Calculated properties

[scalar-relativistic CCSD(T)] an isolated pair of neutral Be and Sr atoms, lowest electronic state found, classical scattering by the repulsive part of the potential, by centre-of-mass energy (remark: not checked against measurements; less sure, as one determinant describes the pair poorly): elastic momentum-transfer cross section Qm at 100 eV = 2.44 Å², elastic momentum-transfer cross section Qm at 300 eV = 1.22 Å², elastic momentum-transfer cross section Qm at 1000 eV = 0.517 Å², elastic momentum-transfer cross section Qm at 3000 eV = 0.199 Å²
[harmonic transition-state theory on r²SCAN+rVV10//rev-vdW-DF2] reaction Ru(dmpd)2* → Ru(dmpd)* + dmpd* on Ru(10-15), dmpd: 2,4-dimethylpentadienyl (remark: the same calculation in rev-vdW-DF2 missed its lab check on barriers; DFT didn't follow the whole path): 200 °C forward rate constant, log10(k/s⁻¹) = 10.3, 300 °C forward rate constant, log10(k/s⁻¹) = 10.7, 400 °C forward rate constant, log10(k/s⁻¹) = 10.9, log10 kb (s⁻¹ per site, unit coverages) at 300 °C = -10.8, log10 of the reactive sticking coefficient at 300 °C = 0.0
[PBEsol] Ti_2 adsorbed on F-covered α-cristobalite SiO2(101) (4.9 F/nm²), lowest-energy geometry found, no chemical reaction with the support (remark: the same calculation in r2SCAN+rVV10 missed its lab check; rests on an intact structure that is metastable against reacting with the surface; a cluster changed between flat and heaped in this method; the flat form isn't level): binding energy per atom relative to isolated adatoms (positive = bound) = 2.43 eV, ΔE for detaching one adatom to infinite separation on the surface = 4.85 eV, E_form per atom (vs. bulk metal) = 3.16 eV, Eb/n relative to isolated gas-phase atoms (positive = bound) = 2.66 eV
[LC-ωPBE-D3(BJ)/SMD//B3LYP-D4] aqueous cleavage of the Si-O bond of SiH(SiH3)2-OH (a cluster model of silicon) by HF2⁻, with 3 extra explicit water molecules and 1 M etchant, via an associative route (remark: this method missed its lab check): ΔG‡(25 °C, largest rise from reactants or any earlier minimum) = 59.2 kJ mol⁻¹, per-bond log10 TST rate (rate in s⁻¹) for 1 M etchant at T = 25 °C = 2.4
[HSE06 ΔSCF on r²SCAN+rVV10 geometries] non-crystalline InGaZnO4 carrying 6.9 OH per nm² of surface, F atom (bonded to Si; F-Si 1.66 Å) of intact adsorbed SiF4, adsorption density 0.86 nm⁻² (remark: not checked against measurements; one small patch, and a learned potential made the glass; the surface is metastable, as it has a lower form; a bond of the surface opens): ΔEB(F 1s) relative to Si-bonded F in SiF4 gas = -3.03 eV
[BEEF-vdW on rescaled rev-vdW-DF2 geometries] Ge in place of one Al atom in the top plane of the Al-terminated γ-TiAl(110) surface, indices of the four-atom cell (remark: the same calculation in rev-vdW-DF2 missed its lab check on pure metals): Ge-for-Al substitution energy vs. solid germanium and aluminum = -0.58 eV, E_seg (vs. equivalent site 5.5 Å deep, negative when this site is preferred) = -0.44 eV
[DD-PBE0] oxygen interstitial defect in amorphous In-Ga-Zn oxide of metal composition In:Ga:Zn = 3:2:1, at a site where it rests at charge 0 as a peroxide ion, with O bonded to Ga at 1.97 Å, Ga at 2.02 Å, Zn at 2.15 Å, and O bonded to In at 2.18 Å, Zn at 2.24 Å, Fermi level at the conduction band minimum, against ½O2 (remark: a learned potential made the glass; not checked against measurements, and a related check on crystals missed; one site in one model): defect formation energy E^f[X^q] for q = 0 = 0.95 eV, defect formation energy E^f[X^q] for q = -2 = -1.18 eV
[r²SCAN molecular dynamics] clean W(110), one impact of a neutral 15 eV Ar atom, impact along the surface normal, target point offset 0.1 Å from the center of the largest top-layer opening, initial lateral distances 1.57 and 1.73 Å to top W atoms, substrate temperature 0 K, depths referenced to the highest host atom, positive inward (remark: one trajectory, not a mean): projectile kinetic energy at 1.3 fs = 15.02 eV, projectile kinetic energy at 8.9 fs = 14.94 eV, projectile kinetic energy at 16.6 fs = 14.51 eV, projectile kinetic energy at 24.5 fs = 13.16 eV, projectile kinetic energy at 33 fs = 9.58 eV, projectile kinetic energy at 44.5 fs = 1.40 eV
[r2SCAN] Hf0.5Zr0.5O2:(Gd,F) in the polar Pca2₁ phase, 6.25% cation-site Gd and 3.12% anion-site F, unstressed, one Hf15Zr15Gd2O62F2 SQS, uniform polarization inversion, polar → tetragonal → reversed polar (remark: the same calculation in r2SCAN+rVV10 missed its lab check; real films switch at far lower fields): intrinsic coercive field from the maximum slope of the switching path, forward = 12.3 MV/cm, homogeneous-switching coercive field from the path's steepest slope, backward = 11.0 MV/cm
[rev-vdW-DF2//r²SCAN+rVV10] amorphous HfO2 with 6.7 OH per nm², (cyclopentadienyl)tris(dimethylamido)hafnium adsorbed on a full inhibitor layer of trichloro(propyl)silane (bound by Si(nPr)Cl3 + H* → SiC3H7Cl2* + HCl; 2.5 per nm²), less one molecule per cell,, 1.19 nm² cell (remark: not checked against measurements; one patch of a glass that a learned potential made): molecular adsorption energy (negative if bound) = -0.97 eV
[DD-r²SCAN] wurtzite gallium(III) nitride, oxygen–vacancy complex (O_{N}–v_{N}), ground-state structure at each charge state q (remark: not checked against measurements): lowest of the three principal elastic dipole components, charge +1, Fermi level pinned to the VBM (positive = lattice dilation) = -5.4 eV, middle principal elastic dipole moment at charge +1, Fermi level at VBM (sign convention: positive expands the crystal) = -4.0 eV, highest principal component of the elastic dipole tensor, P_max (charge state +1, Fermi level at the valence band maximum, positive for expansion of the host) = 4.9 eV
[r²SCAN-D4/SMD//B3LYP-D4] scission of the Si-N bond of Si(NHSiH3)2(OH)-NHSiH3 (a Si3N4 model cluster) by HF2⁻ in aqueous solution, with 3 extra explicit water molecules and 1 M etchant, via an associative route (remark: this method missed its lab check; ωB97M-V's Si-N barriers are far below those from measured etch rates): ΔG‡(25 °C, largest rise from reactants or any earlier minimum) = 47.2 kJ mol⁻¹, per-bond log10 TST rate (rate in s⁻¹) for 1 M etchant at T = 25 °C = 4.5
[r²SCAN+rVV10] tetragonal (P42/nmc) Hf0.5Zr0.5O2 with Sc on 6.25% of the cation sites and compensating vacancies on 1.56% of the O sites, clamped to the polar phase's (001) plane at -2% biaxial strain, in its own lowest orientation, one quasi-random Hf15Zr15Sc2O63 cell (remark: this method missed its lab check): ΔE relative to the polar Pca2_1 film = 24.5 meV per formula unit
[PBEsol] tantalum metal [Im-3m], interstitial hydrogen (H_{i}) diffusion, path: the lowest for long-range travel (remark: this method missed its lab check): ΔP_min, lowest principal value of the transition-state elastic dipole tensor less the orientational average of the ground-state one (P > 0 for expansion) = -1.7 eV, middle principal value of the elastic dipole difference between the transition state and the orientational average of the ground state, positive for expansion = 0.3 eV, max. principal value of the migration dipole tensor, transition state minus orientational average of the ground state (> 0 for expansion) = 1.7 eV
[r²SCAN-D4//ωB97X-D3(BJ)] post-reaction complex of the ligand exchange MoOCl3 + AlI3 → MoOCl2I + AlClI2 in the gas phase, spin multiplicity 2 (remark: not checked against measurements): enthalpy at 298 K with respect to the infinitely separated reactants = -122.0 kJ mol⁻¹
[rev-vdW-DF2] Si(001)-(2×1):H surface (termination intact outside the sites involved), band of the Si-Cl stretch of Cl bonded to Si (the lower in wavenumber of 2 such; 2 modes per cell) at the reacting site after the step SiH2Cl2(g) → SiH2Cl* + Cl* (at the two atoms of one dimer (bare Si and bare C)), lateral cell size 2.4 nm² (remark: the product may have lower forms; less sure, as it couples to atoms that were held): harmonic vibrational frequency (intensity-weighted average) = 498 cm⁻¹
[binary-encounter-Bethe (BEB) theory on Hartree-Fock orbitals with an ωB97M-V threshold] gaseous MeNH2, name: methylamine (remark: not checked against measurements): total ionisation cross section σ_ion for 10 eV electrons = 0.0379 Å², total ionisation cross section σ_ion for 12 eV electrons = 0.284 Å², total ionisation cross section σ_ion for 15 eV electrons = 0.679 Å², total ionisation cross section σ_ion for 20 eV electrons = 1.82 Å², total ionisation cross section σ_ion for 30 eV electrons = 3.65 Å², total ionisation cross section σ_ion for 50 eV electrons = 5.27 Å²
[r2SCAN] H atom in an interstitial position near the boundary between monoclinic HfO2(001) and amorphous SiO2, 0.6 Å into the monoclinic HfO2 from interface 2, bonded to 1 O at charge +2, bonded to 1 Hf + 1 Si at charge -1 (remark: one site in one model; a metastable level in HSE06; a lower state of another sort isn't counted; the H stays a proton, with its electrons on the stack's own atoms; its depth differs with its charge; the same calculation in HSE06 missed its lab check): (+1/0) charge transition level above the VBM of monoclinic HfO2 = 4.19 eV, (0/-1) charge transition level above the VBM of monoclinic HfO2 = 2.42 eV
[optB88-vdW//r²SCAN+rVV10] bare Mo(110), reaction Hf(NMe2)4 → C8H23HfN4* + H* (by C-H scission; Hf(NMe2)4 = tetrakis(dimethylamido)hafnium) at a full inhibitor layer of 3-hexyne (bound by hexyne → C6H9* + ½ H2; 3.3 per nm²), less one molecule per cell,, 1.54 nm² cell (remark: not checked against measurements): apparent activation energy relative to the separated reactants = -0.20 eV, activation energy Ea referenced to the adsorbed state = 0.84 eV, change in transition-state energy due to the inhibitor (inhibited − uninhibited, most favorable site on each) = 2.58 eV, E(adsorbed products) − E(separated reactants) = -1.09 eV
[HSE06 on r²SCAN+rVV10 geometries] the 180° domain wall on (010) in polar orthorhombic (Pca21) ZrO2, with the tetragonal pattern kept and the polar layers in register, strained across the polar axis by -1.5% along a and 0% along b (remark: not checked against measurements): DW energy = 270 mJ/m², coherent domain-wall motion barrier per step, with O kept in its cation tetrahedron = 38.4 mJ/m²
[optB88-vdW//rev-vdW-DF2] RhCl(PF3)2* + AlH3* → Rh(PF3)2* + AlH3Cl* on Rh(111) (remark: this method puts whole depositions too far uphill): reaction energy relative to isolated adsorbed species, without coadsorbate interactions = -0.64 eV
[PBEsol] wurtzite-structure Al0.75Sc0.25N with 16.7% of its cation sites occupied by Y, biaxially strained (+1%) (0001) film, single Al28Sc12Y8N48 SQS, coherent polarization reversal through the layered hexagonal phase (remark: the same calculation in r2SCAN+rVV10 missed its lab check; real films switch at far lower fields): intrinsic coercive field from the maximum slope of the switching path, forward = 15.1 MV/cm, homogeneous-switching coercive field from the path's steepest slope, backward = 15.7 MV/cm
[LDA] Y:ZrO2 in the antipolar Pbca phase, 6.25 cation% Y, with compensating V_O on 1.56% of O sites, lattice-matched to the polar phase's (001) plane under +2% biaxial strain, own minimum-energy orientation, cation disorder from a single Zr30Y2O63 SQS (remark: not checked against measurements): pseudocubic lattice parameter, shortest axis = 4.924 Å, intermediate pseudocubic lattice parameter = 5.132 Å, longest edge of the pseudocubic cell = 5.325 Å
[harmonic transition-state theory on optB88-vdW//rev-vdW-DF2] reaction Cu(dmap)2* → Cu(dmap)* + dmap* on Al-terminated θ-CuAl2(001), dmap: 1-dimethylamino-2-propoxide (remark: the same calculation in rev-vdW-DF2 missed its lab check on barriers; the saddle has no imaginary mode on a rigid slab): 200 °C forward rate constant, log10(k/s⁻¹) = 11.3, 300 °C forward rate constant, log10(k/s⁻¹) = 11.4, 400 °C forward rate constant, log10(k/s⁻¹) = 11.6, log10 kb (s⁻¹ per site, unit coverages) at 300 °C = 2.1, log10 of the reactive sticking coefficient at 300 °C = 0.0
[r²SCAN+rVV10] a-Si3N4 (4.3 F nm⁻², 4.3 NH nm⁻²), etch step (*N)2SiF2 + CF4(g) → (*N)SiF3 + *N(CF3) (CF4 breaking the Si-N back bond; once the site has reacted with 1 HF), site: Si, initial bonds: F 1.58 Å, F 1.58 Å, N 1.72 Å, N 1.74 Å, bond broken: 1.72 Å, cell area: 1.16 nm² (remark: this method missed its lab check on barriers; its edge-sharing tetrahedra may be unusually reactive; one patch of a glass that a learned potential made; one site of one small amorphous model; the surface is metastable, as it has a lower form): forward barrier from the adsorbed state = 3.52 eV, ETS (relative to separated reactants) = 3.19 eV, Ea,rev = 4.14 eV, overall energy barrier (largest rise from any state to a later one) = 3.52 eV
[r2SCAN] monoclinic (P21/c) HfO2 with Al on 12.5% of the cation sites and compensating vacancies on 3.12% of the O sites, stress-free, one quasi-random Hf28Al4O62 cell (remark: not checked against measurements; a more distorted form of the stress-free polar phase is lower): energy relative to the polar orthorhombic Pca2_1 phase = -59.0 meV per formula unit
[rev-vdW-DF2 on r²SCAN+rVV10 geometries] one Ti atom on free-standing monolayer h-BN with a four-atom hole (one N and its three neighbours) whose 6 rim atoms each carry one H (remark: the same calculation in r2SCAN+rVV10 missed its lab check): E_ads at the most favorable site, referenced to the isolated atom, positive for binding = 1.00 eV, relative energy of the permeation transition state (reference: isolated atom) = -0.04 eV, energy of the most strongly bound site measured from the adatom state on the pristine sheet = -0.09 eV, transition-state energy for passing through the sheet, relative to an adatom on the pristine sheet = 0.87 eV
[binary-encounter-Bethe (BEB) theory on Hartree-Fock orbitals with an ωB97M-V threshold] gaseous La(iPrCp), name: (isopropylcyclopentadienyl)lanthanum (remark: not checked against measurements; its ionization threshold is unsure; Hartree-Fock's electronic state may differ from DFT's; a ground state's spin is unsure; spin-contaminated): ionization rate constant Kiz for Maxwellian electrons at Te = 2 eV = 8.8e-15 m³/s, ionization rate constant Kiz for Maxwellian electrons at Te = 3 eV = 2.8e-14 m³/s, ionization rate constant Kiz for Maxwellian electrons at Te = 5 eV = 8.6e-14 m³/s, ionization rate constant Kiz for Maxwellian electrons at Te = 10 eV = 2.6e-13 m³/s
[ωB97M-V/SMD//B3LYP-D4] second transition state in the aqueous cleavage of the Sn-O bond of Sn(CH3)(OH)2-OSn(OH)2CH3 (a cluster model of a tin-oxo resist) by two HF, 3 further explicit waters, etchant at 1 mol/L, its parts already together, a path on which the metal first binds the new group; at this point: 2 H transfers: Sn–O(leaving group) Wiberg bond index = 0.55, charge of the central Sn in Knizia's intrinsic atomic orbital scheme = 1.88 e, charge of the departing O atom in the intrinsic atomic orbital basis = -0.93 e
[PBEsol] monoclinic P21/c HfO2 co-doped with Ca (3.12%) and Nb (6.25%) on the cation sublattice, unstressed, disorder represented by a single Hf29Nb2CaO64 quasirandom cell: mean strain-clamped static permittivity, electronic plus ionic = 19.2, smallest principal component of the clamped static dielectric tensor = 15.5, median principal value of the static relative permittivity tensor, constant strain = 20.0, highest principal static relative permittivity at constant strain = 22.2
[HSE06 (partly with r²SCAN force constants) + T-matrix and Boltzmann transport] corundum-type gallium(III) oxide, substitutional boron on the gallium site, charge q = 0, with off-site relaxation of B, n_def = 1×10²⁰ cm⁻³, avg. over directions (remark: the same calculation in r2SCAN missed its lab check; the change in the bonds probably reaches beyond the atoms calculated): κ_lat at 300 K with the defects modeled as pure mass disorder = 14.3 W/mK, lattice thermal conductivity at 300 K with defect scattering from force-constant changes only = 12.3 W/mK
[PBE0-D3(BJ)//ωB97X-D3(BJ)] the gas-phase dissociative electron attachment e⁻ + InH3(PH3) → InH3⁻ + PH3 (remark: not checked against measurements): Eth (thermochemical, 0 K) = -0.15 eV